clean Ru(0001), reaction [C4H9S]* + Ru(EtCp)(dmpd) → dmpd* + [C4H9S]Ru(EtCp) (Ru(EtCp)(dmpd) = (2,4-dimethylpentadienyl)(ethylcyclopentadienyl)ruthenium) at a full inhibitor layer of butanethiol (bound by BuSH → C4H9S* + ½ H2; 5.7 per nm²), less one molecule per cell,, 1.57 nm² surface unit cell by r²SCAN+rVV10 (remark: not checked against measurements; a higher saddle may lie on the way; from a constrained structure, not a true saddle) -> apparent activation energy relative to the separated reactants 2.52 eV, activation barrier from the adsorbed state 3.15 eV
reduced-density amorphous InGaZnO4 (ρ = 5.24 g cm⁻³), O atom (bonded to 2 In and 1 Zn; 3.46 Å from the defect) at an O vacancy (charge +2; the missing O was bonded to 2 Ga and 1 Zn; nearest metals Zn at 2.3 Å, Ga at 2.5 Å, Ga at 2.7 Å, In at 3.3 Å and Ga at 3.8 Å) by HSE06 on r²SCAN geometries (remark: such values missed their lab check; a learned potential made the glass; includes a lasting rearrangement of the glass) -> ¹⁷O C_Q 4.05 MHz
β-Si3N4, Ti_Si-H_i complex, charge 0, Cs symmetry, local vibrational mode: the 2nd highest of 3, a bend or wag of H across its bond to N by HSE06 at r²SCAN's lattice (remark: may lie within the host's longitudinal optical band) -> harmonic vibrational wavenumber 1164 cm^-1
one Co atom on free-standing pristine monolayer 1T-PtS2, where it lands by r²SCAN+rVV10 -> net atomic charge of Co from Bader analysis 0.66 e, shortest Co-S distance 2.29 angstrom, shortest Co-Pt distance 2.61 angstrom
non-crystalline In–Ga–Zn oxide with [In]:[Ga]:[Zn] = 1:3:2, In atom (bonded to 5 O; 2.56 Å from the defect) at interstitial H (charge +1; as a hydroxyl; nearest metals Zn at 2.4 Å, Zn at 2.5 Å, In at 2.6 Å, Ga at 2.6 Å and In at 2.7 Å) by r2SCAN (remark: not checked against measurements; a learned potential made the glass; without the cell's charged background, about 0.2 eV higher per unit of positive charge; with the core hole its sign may differ) -> initial-state In 1s core-level binding energy shift relative to the In average in the defect-free film 0.28 eV, In 1s binding energy shift in the initial-state approximation, relative to the same atom without the defect 0.20 eV
non-crystalline In–Ga–Zn oxide with [In]:[Ga]:[Zn] = 2:1:1, Ga atom (bonded to 5 O; 2.44 Å from the defect) at an O vacancy holding two H (charge +2; as one H on metal and a hydroxyl; the missing O was bonded to 4 In; nearest metals In at 2.0 Å, In at 2.3 Å, In at 2.4 Å, In at 2.7 Å and In at 3.6 Å) by r2SCAN (remark: such values missed their lab check; a learned potential made the glass) -> ⁷¹Ga quadrupole coupling constant (C_Q) 18.1 MHz, quadrupole asymmetry parameter η 0.67
non-crystalline In–Ga–Zn oxide with [In]:[Ga]:[Zn] = 2:2:1, O atom (of a hydroxyl; neighbours Zn at 1.99 Å (which has 4 O), In at 2.26 Å (6 O), In at 2.47 Å (4 O); H at 0.969 Å; 0.97 Å from the defect) at interstitial H (charge -1; as a hydroxyl; nearest metals Zn at 2.2 Å, In at 2.5 Å, In at 2.6 Å, Ga at 2.7 Å and Zn at 2.7 Å) by r2SCAN (remark: such values missed their lab check; a learned potential made the glass; metals trap two of the electrons, and in HSE06 such forms are almost never as stable as charge +1; includes a lasting rearrangement of the glass) -> ¹⁷O C_Q -6.25 MHz, quadrupole asymmetry parameter η 0.54
hydroxylated (101) surface of α-cristobalite SiO2, 4.9 OH nm⁻², all single silanols, reaction O-SiCl3* + H2O → O-SiCl2(OH)* + HCl (co-reactant's ligand exchange; following O-H* + SiCl4 → O-SiCl3* + HCl; the grafted Si is bonded to one O of the surface), surface cell area 1.63 nm² by r²SCAN+rVV10 -> transition-state interatomic distance of the Si–O bond made in the reaction 1.71 angstrom, transition-state interatomic distance of the H–O bond made in the reaction 1.24 angstrom, transition-state interatomic distance of the H–Cl bond made in the reaction 1.88 angstrom, TS bond length of the shorter of the two O–H bonds that are cleaved 1.02 angstrom, TS bond length of the longer of the two O–H bonds that are cleaved 1.16 angstrom, d(Si–Cl) at the TS (bond cleaved) 2.70 angstrom
Ga2O3 in the amorphous phase, O atom (bonded to 3 Ga; 2.43 Å from the defect) at an O vacancy holding two H (charge +2; as one H on metal and a hydroxyl; the missing O was bonded to 3 Ga; nearest metals Ga at 1.8 Å, Ga at 1.9 Å, Ga at 2.4 Å, Ga at 3.1 Å and Ga at 3.5 Å) by r2SCAN (remark: such values missed their lab check; a learned potential made the glass) -> ¹⁷O C_Q 6.48 MHz, quadrupole asymmetry parameter η 0.36
6-atom Ag cluster on hydroxylated α-Al2O3(0001), with 15.3 bridging OH per nm², minimum-energy configuration found, non-reacted with the surface by r²SCAN+rVV10 (remark: this method missed its lab check) -> −E_form per atom of the adsorbed cluster, relative to isolated adatoms (positive = stable) 1.25 eV, binding energy of one atom to the rest of the adsorbed cluster, relative to an isolated adatom (positive if bound) 1.97 eV, excess energy per atom relative to the bulk metal 1.29 eV, cohesive energy per atom of the adsorbed cluster, including its bonding to the surface, vs. free atoms (positive = bound) 1.89 eV, reaction energy for dissociation into adsorbed fragments of 4 and 2 atoms 1.76 eV, reaction energy for dissociation into adsorbed fragments of 3 and 3 atoms 2.65 eV
Si, Fe_i, charge +1, spin 3/2, about C3v symmetry, nucleus: Si with 4 Si at 2.35 to 2.36 Å, 4.56 Å from the atom with the most spin, mean of 3 alike by r²SCAN on HSE06 geometries (remark: the isotropic part lacks core polarization) -> A_iso(²⁹Si) -3.44 MHz, anisotropic ²⁹Si hyperfine constant b (A∥ = a + 2b) -0.45 MHz
gas-phase ion-pair formation e⁻ + Ru(allyl)2(CO)2 → Ru(allyl)2(CO)⁻ + CO⁺ + e⁻ by r²SCAN-D4//ωB97X-D3(BJ) (remark: not checked against measurements) -> thermochemical reaction threshold ΔE(0 K) 14.68 eV